Simulation summary

* monoclinic HfO2, Ba_Hf-S_O complex, charge +4, at a 3-fold site of O, C1 symmetry, local vibrational mode: the highest of 3, mainly a stretch of O-S: PBEsol at r2SCAN's lattice (remark: its lab check passed, but had no case like this) mode frequency (harmonic) 909 cm^-1
* HfZrO4 (space group Pc), Al on Hf's site next to interstitial H, polar orthorhombic phase, Hf and Zr in alternate (001) planes, charge +1, spin 1/2, about C1 symmetry, nucleus: O with 1 Hf at 2.13 Å, 1 Al at 2.14 Å and 1 Zr at 2.28 Å, with the most spin: r2SCAN on HSE06 geometries (remark: a lower, rearranged state exists) ¹⁷O quadrupolar coupling constant C_Q -11.8 MHz, Voronoi atomic spin population ρ 0.724 electrons
* Ce-alloyed BaTiO3 perovskite with 1 Ce on the Ti sublattice per 8 formula units, fully relaxed, space group R3m: r2SCAN+rVV10 (remark: not checked against measurements) proportion of the valence band edge derived from oxygen states 0.99, fraction of Ce character at the bottom of the conduction band 0.99
* the reaction CH4* → CH3* + H* on Si-terminated IrSi(011) (axes b < a < c) precovered with 8.9 CH3 per nm², 1.57 nm² cell: rev-vdW-DF2 (remark: this method missed its lab check on clean surfaces' barriers; the layer rearranges into a lower form than its reference; the layer has a lower arrangement that the search missed; counts from the reactant's rearranged layer; the top may be too high, as its layer is in a higher form than the reactant's) activation energy (E_a) relative to the adsorbed reactant state 1.90 eV
* gas-phase dissociation MnCp(CO)2(PH3) → MnCp(CO)2 + PH3: r2SCAN-D4//ωB97X-D3(BJ) (remark: not checked against measurements; the double hybrid and the other functionals disagree; a ground state's spin is unsure) bond dissociation energy at 0 K 1.73 eV
* TiSi2 (space group #63), freestanding 0.78-nm-diameter nanowire oriented along the [100] direction, 12 atoms per unit cell, composition Ti4Si8: PBEsol on rescaled r2SCAN geometries (remark: not checked against measurements) energy per atom relative to the bulk crystal at 0 K 1.025 eV atom⁻¹, excess energy per unit nominal surface area at 0 K 2.30 J/m2
* SiH3Cl* → SiH3* + Cl* on Br-precovered, Si-terminated tetragonal MoSi2(112) (6.5 Br/nm²), periodic surface cell of 1.24 square nanometres: harmonic transition-state theory on rev-vdW-DF2 (remark: this method missed its lab check on clean surfaces' barriers; the layer has a lower arrangement that the search missed; the barrier may be too high, as the path starts above the reactants' lowest state; the surface itself rearranges; the layer rearranges into a higher form than its reference, and a lower one may exist) log10 of the reactive sticking coefficient at 300 °C, neglecting site blocking by the layer -18.6
* initially bare CoSi2(111), ending in a Si-Co-Si trilayer, after adsorbing 3.6 Br per nm², 1.10 nm² cell: r2SCAN+rVV10 broken backbonds per supercell 0
* HCl-modified α-MoO3(010) (5.4 molecules/nm² adsorbed on the bare surface), in-plane supercell area: 1.29 nm2: HSE06//r2SCAN+rVV10 (remark: a rebuilt layer, which a real surface needn't reach; the slab may be too thin) change in the vacuum level from the unmodified surface, with potentials aligned deep in the slab -0.41 eV
* the reaction Al(CH3)3Cl* + Rh(PF3)2* → Rh(CH3)(PF3)2* + Al(CH3)2Cl* on Rh(100): harmonic transition-state theory on RPBE//rev-vdW-DF2 (remark: a ligand is bound by another atom than usual; only an estimate, as no saddle converged) base-10 logarithm of the per-site forward rate constant in s⁻¹ at 200 °C and unit coverages 4.6, base-10 logarithm of the per-site forward rate constant in s⁻¹ at 300 °C and unit coverages 6.1, base-10 logarithm of the per-site forward rate constant in s⁻¹ at 400 °C and unit coverages 7.1
* uncovered (110) face of tantalum, O atom (bonded to 3 Ta of the surface) of reacted OH (split into O (on Ta) and H (on Ta)), coverage 0.81 × 10¹⁴ cm⁻²: r2SCAN on r2SCAN+rVV10 geometries (remark: other products may be lower) ground-state Bader charge of O -1.23 e, net Bader charge of the core-ionized oxygen atom, core-hole charge included -0.81 e, number of electrons gained by the adsorbate on core-hole formation from Bader analysis, which overestimates the charge transfer 0.57
* neutral Ga–N bond hydrolysis in GaF2(H2O)–NHGa(OH)2(H2O) (GaN cluster model) in water, hydrolytic cleavage in neat water with 3 additional explicit waters: r2SCAN-D4/SMD//B3LYP-D4 (remark: this method missed its lab check; includes the metal's uptake of water; the metal may hold too few waters; forms with a further bridge, which can be much lower, were left out) ΔG of the reactant complex vs. separated reactants (25 °C) -21.0 kJ mol⁻¹, ΔG_TS relative to the free reactants for Ga–N bond scission at 25 °C 37.9 kJ mol⁻¹, Gibbs energy ΔG of the post-reactive complex relative to the reactants at infinite separation (25 °C) -32.6 kJ mol⁻¹
* monoclinic Ga2O3, Fe_Ga center, octahedral Ga site, charge state +2, 3 unpaired electrons: HSE06 (partly with r2SCAN force constants) + T-matrix (remark: not checked against measurements; the defect's scattering is probably a little low; a charged defect's resonance can depend on the cell's size; leaves out scattering by the defect's spin or reorientation; the change in the bonds probably reaches beyond the atoms calculated) frequency of the lowest phonon-scattering resonance, sharp or broad, determined from scattering phase shifts 5.7 THz
* O vacancy with added H near the Al2O3/Al0.25Ga0.75N(0001) interface, Ga-face (0001) Al0.25Ga0.75N/a-Al2O3 interface 1, 0.8 Å into the Al2O3: HISS (remark: one site in one model; not checked against measurements) energy released on binding a free H atom, with the defect in charge state +1 both before and after 3.59 eV, hydrogen binding energy referenced to the isolated atom in the n-type limit (Fermi energy at the CBM of Al0.25Ga0.75N, positive if favorable) 1.84 eV
* β-Si3N4(0001) with 6.0 NH2 and 6.0 NH per nm², band of the rock of NH2 bonded to Si (the higher in wavenumber of 2 such; 2 modes per cell) at the reacting site after the step Ru(chd)(CO)3 → Ru(chd)(CO)2* + CO (chd = 1,3-cyclohexadiene), 1.5 nm² cell: PBEsol (remark: such values missed their lab check in r2SCAN+rVV10; the product may have lower forms; less sure, as it couples to atoms that were held) intensity-weighted average harmonic wavenumber 857 cm^-1
* wurtzite GaN (space group P63mc), Al on Ga's site next to interstitial N, charge +3, atom: Ga with 4 N at 1.87 to 2.34 Å, 2.8 Å from the defect: r2SCAN ground-state Bader charge of Ga 1.56 e, Ga Bader charge variation ΔQ with respect to the perfect lattice -0.05 e
* exchange reaction HfI4(g) + BCl3(g) → HfClI3(g) + BCl2I(g): r2SCAN-D4//ωB97X-D3(BJ) (remark: not checked against measurements) enthalpy of reaction at 298 K 10.5 kJ mol⁻¹
* OsAl (space group #221), freestanding 0.81-nm-diameter nanowire oriented along the [111] direction, 20-atom Al10Os10 repeat unit, axial transport at 300 K, atomic-sphere projection: r2SCAN (remark: partly reconstructed from the ideal cut; magnetic here, unlike the bulk, perhaps spuriously; functionals differ widely on its moments; another spin state competes; another spin state is nearly tied, and may conduct very differently) ballistic conductance fraction at undercoordinated sites 85.0 %
* the reaction Ni(CH3C(O)CHC(CH2)O)(acac)* → Ni(acac)* + CH3C(O)CHC(CH2)O* on Al-terminated NiAl(100), acac: acetylacetonate: optB88-vdW//rev-vdW-DF2 (remark: the same calculation in rev-vdW-DF2 missed its lab check; the barrier may be far too high, as the path may not begin at the reactant's lowest pose) activation energy (E_a) relative to the adsorbed reactant state 0.77 eV
* TaN (space group #189), interstitial Ge (Ge_i) diffusion: PBEsol on r2SCAN geometries (remark: not checked against measurements) migration energy along [001] 3.89 eV, upper limit on the migration energy for diffusion in all three dimensions 4.02 eV, relative energy of the true interstitial configuration, referenced to the most stable configuration with the atom on a host site 2.23 eV, migration barrier for purely interstitial diffusion, without occupying a host lattice site 1.79 eV
* Si(100)-(2×1), with one OH and one H on each dimer, and every OH on the same side of the row, C atom (in a molecule with no bond to the surface; bonded to 2 O and C) of intact adsorbed CF3COOH, coverage 0.85 per nm²: r2SCAN ΔSCF on r2SCAN+rVV10 geometries (remark: not checked against measurements; the surface is metastable, as it has a lower form; at best metastable, as a reacted form is lower) initial-state C 1s binding energy shift with respect to C bound to 2 O and another C in gaseous CF3COOH -0.22 eV
* gaseous Te(NEtMe)2, name: bis(ethylmethylamido)tellurium: ωB97M-V without VV10//ωB97X-D3(BJ) dipole moment 1.18 D
* O vacancy near the interface of amorphous SiO2 on monolayer MoS2, 2-coordinated site (all Si) in amorphous SiO2, 5.1 Å away from interface 1: TASK (remark: one site in one model; one charge is only metastable; the same calculation in HSE06 missed its lab check) energy separation from the monolayer MoS2 VBM up to the (+1/0) transition level -0.86 eV
* 4H-polytype SiC(0001) with every topmost Si atom bearing one OH, ordered monolayer of the aminosilane C10H16F9NSi (O-H* + R-SiMe2(NMe2) → O-SiMe2R* + HNMe2, R = 1H,1H,2H,2H-perfluorohexyl), molecular coverage 2.44 nm⁻², 1 per periodic cell: optB88-vdW on rev-vdW-DF2 geometries (remark: not checked against measurements; on the hexagonally stacked one of this polytype's two terraces) SAM formation energy per molecule vs the unfunctionalized surface and gas-phase precursor (negative if exothermic) -0.87 eV
* bond-breaking step NH3* → NH2* + hydrogen adatom on molybdenum (321) with a preadsorbed C6H6 density of 1.2 nm⁻², periodic surface cell of 1.67 square nanometres: harmonic transition-state theory on RPBE//rev-vdW-DF2 log₁₀ of the forward rate constant k_f (s⁻¹) at 200 °C 6.7, log₁₀ of the forward rate constant k_f (s⁻¹) at 300 °C 7.7, log₁₀ of the forward rate constant k_f (s⁻¹) at 400 °C 8.3, base-10 logarithm of the per-site reverse rate constant in s⁻¹ at 300 °C and unit coverages -4.4
* PtSe2-supported PtSSe layer (Se-Pt-S bottom to top) under the AbC AbC → AbC BcA sliding transition, stacking sequence read from the bottom up, capital letters denote anions, lattice-matched by strain: r2SCAN+rVV10 (remark: not checked against measurements) interlayer binding energy per unit area in AbC AbC stacking 19.04 meV/Å², energy barrier for sliding out of AbC AbC stacking 22.92 meV per unit cell, interlayer sliding barrier per area (AbC AbC start) 1.991 meV/Å², interlayer sliding barrier out of the AbC BcA stacking 15.02 meV per unit cell, max. interlayer shear stress τ_max leaving AbC AbC stacking order 501 MPa
* a-In–Ga–Zn–O with cation ratio In:Ga:Zn = 1:3:6, Zn atom (neighbours O at 1.86, 1.95 and 2.05 Å; H at 1.67 Å; nearest metal Zn at 2.72 Å; 1.67 Å from the defect) at interstitial H (charge -1; as H on metal; nearest metals Zn at 1.7 Å, Ga at 1.9 Å, Zn at 2.1 Å, Ga at 2.4 Å and Zn at 2.9 Å): r2SCAN (remark: not checked against measurements; a learned potential made the glass; usually not the lowest form at this charge; without the cell's charged background, about 0.2 eV higher per unit of positive charge; with the core hole its sign may differ) initial-state Zn 1s core-level binding energy shift relative to the Zn average in the defect-free film 0.18 eV, initial-state zinc 1s core-electron binding energy minus that of the same atom without the defect 0.02 eV
* BCl3 adsorbed on α-cristobalite SiO2(101) with 4.9 OCH3 per nm², coverage 0.61 per nm², intact: HSE06-D3//r2SCAN+rVV10 (remark: not checked against measurements; distant slab atoms move, so it may depend on the cell's size; at best metastable, as a reacted form is lower in r2SCAN+rVV10) adsorption energy, defined as E(adsorbate/surface) − E(surface) − E(free adsorbate) -0.62 eV
* Ge-Si bond oxidation by H2O2 + F⁻ (aqueous, SiGe cluster model GeH(OH)2-SiH3), 3 additional explicit water molecules, 1 M preassociated etchant, stepwise oxidation: r2SCAN-D4/SMD//B3LYP-D4 (remark: this method missed its lab check) Gibbs energy of the fifth transition state relative to the separated reactants (Ge-O forms, O-O breaks and 2 H transfers, 25 °C) 35.5 kJ/mol, Gibbs energy ΔG of the post-reactive complex relative to the reactants at infinite separation (25 °C) -450.5 kJ mol⁻¹
* cristobalite-like GeSe2 (space group #122), N_i center, μ_i = μ_i(pure element) for every species: HSE06 (remark: a lower state may be missing; not checked against measurements) E_form (E_F at midgap) 2.55 eV, most stable charge state with the Fermi level at midgap 0.00 e, E_form at the VBM (q = +1) 1.64 eV, E_form at the VBM (q = 0) 2.55 eV, E_form at the VBM (q = -1) 3.98 eV
* O interstitial near the interfaces of Hf0.5Zr0.5O2 on SiO2 on Si(001), defect 0.9 Å deep in amorphous SiO2 from its interface (no. 1) with the top surface of (001)-oriented Si, bonding to 2 Si at net charge +1 and 2 Si at -2: HSE06 (remark: one site in one model; its rebonding leaves an atom further out short of a bond; the defect moves or rebonds away from this site; this method missed its lab check) isotropic HFCC (29Si) of the atom with the largest spin population, charge state -1 -267.3 MHz
* HCl-assisted H2O2 oxidation of the Si–H bond in SiH2(SiH3)-H in water (Si cluster model), one-step oxidation by 1 molar preassociated etchant with 3 added explicit waters: ωB97M-V/SMD//B3LYP-D4 (remark: this method missed its lab check; probably too high, as this functional overestimates saddles with a long O-O bond) Gibbs free energy barrier at 25 °C (largest rise from the reactants or any preceding minimum) 145.0 kJ mol⁻¹, log₁₀(k_TST/s⁻¹) per bond (25 °C, [preassociated etchant] = 1 M) -12.6